{"compound": "alpha-gallium(III) nitride", "system": "Coᵢ defect, charge +2, spin 3/2, about C3v symmetry, nucleus: Ga with 4 N at 1.93 to 2.00 Å, 4.03 Å from the atom with the most spin, mean of 3 alike", "method": "r²SCAN on HSE06 geometries", "remark": "the isotropic part lacks core polarization; in a test radical the isotropic part was over 25% off the all-electron value", "isotropic ⁶⁹Ga hyperfine coupling a [MHz]": 27.7, "axial ⁶⁹Ga hyperfine coupling b (A∥ = a + 2b) [MHz]": 2.84}